{"formula": "orthorhombic Ba4Sr6PdPt", "sg": "Pmmm", "case": "superlattice with 1/1 periodicity", "xc": "MACE-MPA-0 (machine-learned potential)", "compression modulus [GPa]": 15}
{"formula": "Pd6SeS", "sg": "Amm2", "case": "1 + 1 superlattice", "xc": "PET-MAD-S 1.6 (machine-learned potential)", "compression modulus [GPa]": 109}
{"formula": "tetragonal Nb2Fe", "sg": "I4/mmm", "xc": "SevenNet-0 (machine-learned potential)", "remark": "doubtful: it relaxed to a cell whose proportions differ from the given one's by over 8%", "compression modulus [GPa]": 214}
{"formula": "tetragonal CsRbCd2Sb2", "sg": "P4mm", "xc": "HSE06", "compression modulus [GPa]": 18}
{"formula": "B2 MoW", "sg": "Pm-3m", "case": "superlattice with 1/1 periodicity", "xc": "PBEsol", "compression modulus [GPa]": 304}
{"formula": "tetragonal Pd4CoNi", "sg": "P4/nmm", "xc": "EAM (force field)", "compression modulus [GPa]": 183}
{"formula": "monoclinic Ba2CaMgPb2", "sg": "P21/c", "case": "superlattice with 2/2 periodicity", "xc": "PET-OMAD-S (machine-learned potential)", "compression modulus [GPa]": 25}
{"formula": "wurtzite SiC", "xc": "MACE-MPA-0 (machine-learned potential)", "compression modulus [GPa]": 218, "expt.": "SiC (phase not stated): bulk modulus 224 GPa"}
{"formula": "3R-WSe2", "xc": "GFN1-xTB (tight binding)", "remark": "doubtful: it relaxed to a cell whose proportions differ from the given one's by over 8%", "compression modulus [GPa]": 54, "expt.": "WSe2 (P63/mmc): bulk modulus 72 GPa"}
{"formula": "orthorhombic Ag2Sb2TeSe", "sg": "Pmc21", "case": "superlattice with 1/1 periodicity", "xc": "PET-OMat-S (machine-learned potential)", "compression modulus [GPa]": 33}
{"formula": "trigonal Sr2AgHgBi2", "sg": "P3m1", "case": "superlattice with 2/2 periodicity", "xc": "PBEsol", "compression modulus [GPa]": 36}
{"formula": "hexagonal FrZnAs", "sg": "P-6m2", "xc": "PBEsol", "compression modulus [GPa]": 33}
{"formula": "tetragonal Rb2CaMgSb2", "sg": "P-4m2", "xc": "r2SCAN", "compression modulus [GPa]": 22}
{"formula": "trigonal BaSrO2", "sg": "P-3m1", "case": "superlattice with 2/2 periodicity", "xc": "PET-OMAD-S (machine-learned potential)", "compression modulus [GPa]": 78}
{"formula": "orthorhombic MoAsP", "sg": "Pca21", "case": "superlattice with 2/2 periodicity", "xc": "PET-OMAD-S (machine-learned potential)", "compression modulus [GPa]": 164}
{"formula": "tetragonal Sc4FeCo", "sg": "I422", "xc": "PET-OMat-S (machine-learned potential)", "compression modulus [GPa]": 80}
{"formula": "orthorhombic Zr2SnPt", "sg": "Amm2", "case": "superlattice with 1/1 periodicity", "xc": "MACE-MPA-0 (machine-learned potential)", "compression modulus [GPa]": 114}